DFT-HSE06 run on Gd2Mn2Si5Ge (space group Amm2) finished: calculated VBM–CBM gap = 0.00 eV
DFT-r2SCAN run on Sr2Ag (space group I4/mcm) finished: ρ_0λ along c = 19.92 10⁻¹⁶ Ω m²
PET-OMat-S (machine-learned potential) run on SrPdZn (space group P-6m2) finished: cell volume per atom = 24.6 Å^3/atom
AM05 run on Ni3In2Bi (space group P6/mmm) finished: cell volume per atom = 17.3 Å^3/atom
DFT-r2SCAN run on AlBNP (space group P3m1), under uniaxial strain of -3% in the [1-100] direction finished: lowest q = 0 optical phonon frequency ν_opt (minus sign if imaginary) = 192.4 1/cm, lattice thermal conductivity at 300 K, averaged over x, y and z = 233.2 W/m-K, lattice thermal conductivity perpendicular to the c axis at 300 K = 275.7 W/m-K, lattice thermal conductivity in the c direction at 300 K = 148.2 W/m-K, isotropic average of the lattice thermal conductivity tensor at 300 K in the absence of isotopic disorder = 239.4 W/m-K
DFT (LDA) run on Cs2PbCl2At2 (space group I4/mmm), under uniaxial strain of +2% in the [110] direction finished: strain energy = 1.291 meV per atom, σ (uniaxial, tension positive) = 0.498 GPa
HISS run on Nb3RuMo4 (space group P4/mmm) finished: cell volume per atom = 15.9 Å^3/atom
DFT-r2SCAN run on MgCd2O3 (space group P-3m1) finished: mass density = 6.924 g/cm3, average nearest-neighbor distance = 2.249 angstrom, unit-cell edge length a = 3.202 angstrom, cell parameter along the c axis = 8.026 angstrom, average of the 6 shortest interatomic distances from the O site = 2.285 angstrom
DFT-PBEsol run on BaHfAs2O8 (space group C2/m) (remark: without LO-TO splitting) finished: highest optical phonon frequency at Γ = 931 1/cm
DFT-r2SCAN run on Ba2CaO3 (space group C2/c) finished: formation enthalpy = -2.78 eV/atom
r²SCAN+rVV10 run on Ga3AlN2Sb2 (space group R3m) finished: formation enthalpy = 0.07 eV/atom
DFT-PBEsol run on Li2AlGaS3Se (space group P1) finished: incompressibility = 45 GPa
HISS run on CdPb3S2Se2 (space group Pmm2) finished: calculated direct band gap = 0.795 eV
r²SCAN+rVV10 run on L12 ZrRh3 finished: formation enthalpy = -0.75 eV/atom
DFT-PBEsol run on TaRuGe (space group P-6m2) finished: elastic stiffness c13 = 106.8 GPa, elastic stiffness c33 = 422.8 GPa, elastic stiffness c44 = 69.18 GPa, Drude plasma energy ħω_p averaged over directions = 5.742 eV, free-carrier plasma energy in the ab plane = 5.063 eV, Drude ħω_p (c-axis component) = 6.902 eV
vdW-DF-cx run on Ag2CdSnS4 (space group I-42m) finished: formation enthalpy = -0.44 eV/atom [lab value: Ag2CdSnS4 (phase not stated): formation enthalpy = -383.3 kJ/mol (298 K)]